Simulation summary

Q: What does HSE give for Ba2PI (space group R-3m)?
A: The calculated smallest direct gap is 1.91 eV.